DFT results

When cobalt at the Σ7 twist grain boundary on the (0001) plane of hcp ruthenium (number of solute atoms per unit GB area = 0.75 nm⁻²) is calculated with DFT (r2SCAN) (remark: this method missed its lab check), the segregation energy from its most stable site in bulk Ru (negative if bound) (most stable site) is -0.33 eV. We ran DFT (r2SCAN) on an O atom (bonded to 2 In and 1 Ga; 3.82 Å from the defect) at interstitial H (charge +1; as a hydroxyl; nearest metals Zn at 2.4 Å, Ga at 2.5 Å, Ga at 2.6 Å, In at 2.8 Å and In at 3.0 Å) in InGaZnO4 in a low-density amorphous state at 4.75 g/cm³ (remark: not checked against measurements; a learned potential made the glass; includes a lasting rearrangement of the glass; without the cell's charged background, about 0.2 eV higher per unit of positive charge; with the core hole its sign may differ) and found that its initial-state O 1s binding-energy shift (relative to its element's mean in the defect-free film) is -0.29 eV and its initial-state O 1s binding-energy shift (relative to the same atom without the defect) is 0.06 eV. When the gas-phase ion-pair process e⁻ + CF3CH2OCF2CHF2 → CHF2CF2OCH2⁺ + CF3⁻ + e⁻ (parent molecule: 1,1,2,2-tetrafluoroethyl 2,2,2-trifluoroethyl ether) is calculated with PBE0-D3(BJ)//ωB97X-D3(BJ) (remark: not checked against measurements), the thermochemical threshold energy at 0 K is 10.30 eV. We ran r2SCAN + Boltzmann transport with electron-phonon scattering on Heusler Au2ScAl (remark: this method missed its lab check; the phonons aren't converged) and found that its phonon-limited resistivity at 295 K is 42.4 μΩ cm and its electron mean free path at 295 K, as ρλ over the phonon-limited resistivity is 2.44 nm.